First-principles data

Formula & Case & Method & Remark & Result \\
\hline
interstitial B at the coincidence interface of Al3Sc(111) with Si-terminated 3C-SiC(111) & most stable interstitial site, one solute atom per 1.16 nm², matched at 4:13 surface cells, rotated by 13.9°, SiC strained by 4.1% and 4.1% & r²SCAN & not checked against measurements; an idealized interface, with no sites tried inside the SiC & E$_{seg}$ relative to a bulk Al$_3$Sc interstitial site (negative = bound) -1.08 eV \\
interstitial F atom at the Al$_3$Sc(111) / N-terminated wz-AlN(000$\bar{1}$) coincidence heterointerface & one solute atom per 1.16 nm², with AlN strained 3.2% and 3.2% to fit a 4:13 surface-cell match at 13.9° rotation & GGA-PBEsol & not checked against measurements; an idealized interface, with no sites tried inside the AlN & segregation energy of the most favorable segregation site, with respect to an interstitial site in bulk Al$_3$Sc (negative for binding) -2.22 eV \\